| Formula | System | Method | Remark | Result |
|---|---|---|---|---|
| N₂_ads → 2 N_ads on Mo(110) (NH precoverage = 7.1 nm⁻²) | simulation cell of 1.12 nm² in the surface plane | rev-vdW-DF2 | the layer has a lower arrangement that the search missed; the layer rearranges into a higher form than its reference, and a lower one may exist; the search may have missed a lower arrangement of the layer | transition-state N–N bond length for the bond being broken 1.73 Å; magnitude of the imaginary frequency at the transition state in the rigid-slab approximation 630 cm-1; transition-state net Bader charge of the adsorbate -1.81 e; ZPVE correction to the forward barrier height -0.05 eV |
| O3 adsorbed on bare NiSi(010), in the setting Pnma, whose b is the shortest axis | coverage 0.89 per nm², intact | rev-vdW-DF2 | not checked against measurements; may include a relaxation of the slab itself; the thin slab distorts; the surface is metastable, as it has a lower form; at best metastable, as a reacted form is lower in r2SCAN+rVV10 | adsorption energy, defined as E(adsorbate/surface) − E(surface) − E(free adsorbate) -4.69 eV |
| amorphous In-Ga-Zn-O (In:Ga:Zn = 1:4:1) | Ga atom (neighbours O at 1.82, 1.87 and 1.94 Å; H at 1.56 Å; nearest metal Zn at 3.02 Å; 1.56 Å from the defect) at an O vacancy holding two H (charge +2; as one H on metal and a hydroxyl; the missing O was bonded to 3 Ga; nearest metals Ga at 1.8 Å, Ga at 2.4 Å, Ga at 2.8 Å, Ga at 2.9 Å and Ga at 3.1 Å) | HSE06 ΔSCF on r2SCAN geometries | not checked against measurements; a learned potential made the glass; without the cell's charged background, about 0.2 eV higher per unit of positive charge | ΔEB(Ga 2p) with respect to the pristine-film Ga average -0.01 eV |
| W(CO)₆/hydroxylated anatase TiO₂(001), terminal OH density 4.7 nm⁻² | 0.78 intact molecules per nm² | r2SCAN+rVV10 | not checked against measurements; the real surface's reconstruction is left out | adsorption energy, defined as E(adsorbate/surface) − E(surface) − E(free adsorbate) -0.59 eV |
| Ru-substituted CoSi₂(110) (one Co replaced in the terminating Co/Si plane) | - | rev-vdW-DF2 | - | h_Ru above the clean-surface top atomic plane 0.20 Å; Ru offset from the lattice site 0.20 Å; shortest Ru–Si distance 2.41 Å; Ru Bader charge -1.07 e; Δr_max (host atoms) 0.10 Å |
| initially bare Cu(111), after adsorbing 18.2 N per nm² | reaction N(g) → N(surface), 0.66 nm² cell | RPBE//r2SCAN+rVV10 | r2SCAN+rVV10 missed its lab check; a rebuilt layer, which a real surface needn't reach | mean energy change of the reaction on going from zero to this coverage -3.45 eV |
| SiCl₃CH₃* on Ru(0001) | - | r2SCAN+rVV10//rev-vdW-DF2 | the same calculation in rev-vdW-DF2 missed its lab check | energy of adsorption (negative = exothermic) -0.88 eV; formation energy w.r.t. CH₄(g) + SiH₄(g) + HCl(g) + H₂(g) -3.37 eV |
| InGaZnO₄ in the amorphous phase | O atom (bonded to 2 In and 2 Zn; to 2 In and 1 Zn without the defect; 3.18 Å from the defect) at interstitial H (charge +1; as a hydroxyl; nearest metals Zn at 2.3 Å, Zn at 2.3 Å, Zn at 2.5 Å, In at 2.6 Å and Ga at 2.9 Å) | LAK on r2SCAN geometries | such values missed their lab check; a learned potential made the glass | ¹⁷O quadrupolar coupling constant C_Q 2.78 MHz |
| β-Si₃N₄(0001) surface with 6.0 NH₂ and 6.0 NH groups per nm² | Ga atom (in C4H10Ga; bonded to 2 C, and to 2 N of the surface) of the adsorbed product of the step N-H* + GaEt3 → N-GaEt2* + C2H6, coverage = 0.67/nm2 | HSE06 ΔSCF on r2SCAN+rVV10 geometries | not checked against measurements; the product may have lower forms | core-level Ga 2p3/2 binding-energy shift (relative to Ga bonded to 3 C in gaseous GaEt3) -2.43 eV |
| the gas-phase silylation Al(C2H5)3 + SiH4 → Al(C2H5)2(SiH3) + C2H6 | - | ωB97X-D3(BJ) | - | internuclear separation of the reacting Al–C bond in the first reactant 1.96 Å; MBO(Al–C) for the reacting bond in the first reactant 1.03; Hirshfeld atomic charge on aluminum in reactant 1 0.57 e; H–Si bond length (reacting bond, second reactant) 1.48 Å; MBO(H–Si) for the reacting bond in the second reactant 0.96 |
| the gas-phase ion-pair formation e⁻ + ZnF2 → ZnF⁺ + F⁻ + e⁻ | - | r2SCAN-D4//ωB97X-D3(BJ) | not checked against measurements | thermochemical threshold at 0 K 11.45 eV |
| amorphous Al2O3 with 7.2 OH per nm² | tricarbonyl(cycloheptatriene)molybdenum adsorbed on a full inhibitor layer of bis(dimethylamino)dimethylsilane (bound by SiMe2(NMe2)2 + H* → SiC4H12N* + C2H7N; 1.8 per nm²), 1.11 nm² cell | HSE06-D3(BJ)//r2SCAN+rVV10 | not checked against measurements; one patch of a glass that a learned potential made; the slab has a lower form | non-dissociative adsorption energy (negative if bound) -0.72 eV |
| 4H-SiC | Au atom occupying a Si lattice site (Au_Si), at the h site of Si, total magnetic moment 2 μ_B for q = -1 and 1 μ_B for q = -2 | r2SCAN meta-GGA | from an extrapolated curve; such barriers missed their lab check, and real ones can be far lower | classical thermal barrier for electron capture from the 1D configuration-coordinate model, starting charge state -1 0.31 eV |
| free-standing HfO₂ slab (parent phase: polar orthorhombic Pca21, orientation: (011), cation layers: 8) | biaxially strained by -3%, bare surfaces, polar axis [001] | r2SCAN+rVV10 | not checked against measurements; includes the effect of the field from its faces' net charge; it may have no barrier to the lower form; only metastable | surface excess stress per side of the slab, parallel to the 5.07 Å cell axis (negative if compressive) 0.64 N/m; excess stress per surface transverse to the 5.07 Å cell edge (positive values tensile) 5.50 N/m; abs. excess shear stress (per face, along the 5.07 Å cell axis) 0.85 N/m |
| ζ-Nb₂O₅ | Hf atom occupying a Nb lattice site (Hf_Nb), using elemental reference phases for the atomic chemical potentials | HSE06 hybrid DFT | a hybrid suits this metal reservoir poorly; not checked against measurements | defect formation energy with EF halfway between the VBM and CBM -0.86 eV; q minimizing the formation energy E_f(q) at EF = Eg/2 above the VBM -1 e; formation energy at the VBM for charge state -1 1.23 eV |
| (Gd, Ta):Hf₀.₅Zr₀.₅O₂, antipolar orthorhombic Pbca, Gd/(all cations) = 12.5%, Ta/(all cations) = 12.5% | cell and ions relaxed to zero stress, single Hf₁₂Zr₁₂Gd₄Ta₄O₆₄ SQS cell | r2SCAN meta-GGA | not checked against measurements | short lattice constant of the pseudocubic cell 5.056 Å; pseudocubic lattice parameter bpc, with apc ≤ bpc ≤ cpc 5.113 Å; longest pseudocubic lattice parameter 5.266 Å |
| AlN | vacancy-H pair (V_Al–Hᵢ), charge -2, Cs symmetry, local vibrational mode: the 3rd highest of 3, a bend or wag of H across its bond to N | PBEsol at r2SCAN's lattice | - | ν_harm 951 cm-1 |
| Al-terminated C15 Al2Lu(100) with a flat, clean surface | minimal surface repeat unit | r2SCAN meta-GGA | not checked against measurements | electron band-switching probability on reflection 0.24 |
| gas-phase dissociative ionization e⁻ + Co(MeCp) → Co⁺ + MeCp + 2 e⁻ | - | ωB97M-V//ωB97X-D3(BJ) | not checked against measurements; unsure, as CCSD(T) disagrees | thermochemical threshold at 0 K 10.17 eV |
| an isolated pair of neutral Ta and Pt atoms | lowest electronic state found, relative to the separate atoms | scalar-relativistic PBE0 | not checked against measurements | E_int at R = 1 Å 288.8 eV |
| homogeneous gas reaction in which SiHCl₃ and SiH₂Cl₂ swap ligands to yield SiCl₄ and SiH₃Cl | - | PBE0-D3(BJ)//ωB97X-D3(BJ) | not checked against measurements | activation enthalpy ΔH‡ at 298 K for the singlet pathway from isolated reactants 170.1 kJ/mol |
| bilayer of WSSe (Se-W-S from the bottom) on WSSe (S-W-Se from the bottom) in AbA CbC stacking | site order: bottom to top, uppercase = anion | rev-vdW-DF2 | not checked against measurements | Ev vs. top-surface vacuum level -5.924 eV; CBM vs. vacuum (top surface) -4.431 eV |
| 2H-WSe₂ | Cl-H pair (Cl_Se–Hᵢ), 2H polytype, at the measured lattice, charge 0, atom: Se with 3 W at 2.50 to 2.54 Å, 3.8 Å from the defect | PBEsol ΔSCF on r2SCAN geometries | such values missed their lab check, which had only other elements | Se 3d BE shift vs. pristine crystal -0.11 eV |
| Σ7 (21-30)[0001] symmetric tilt grain boundary in hcp Ti | - | r2SCAN meta-GGA | not checked against measurements; r2SCAN puts another bulk phase lower; a lower structure may exist; may depend on the cell's size; the boundary is a wide layer | W_sep referenced to bulk-cut surfaces after relaxation 3.61 J m⁻² |